orthorhombic Zr$_{2}$GaGe$_{3}$ in Amm2 / r2SCAN / plasma frequency ω$_{p}$ 3.9 eV / Fermi-surface rms of the electron group velocity 0.64 ×10⁶ m/s / ω$_{log}$ 18 meV / Allen–Dynes root-mean-square phonon frequency ω$_{2}$ 20 meV / EPC constant λ × second moment of the phonon energy ⟨ω²⟩ 110 meV² / phonon energy at which the cumulative electron-phonon coupling λ(ω) reaches half its total 20 meV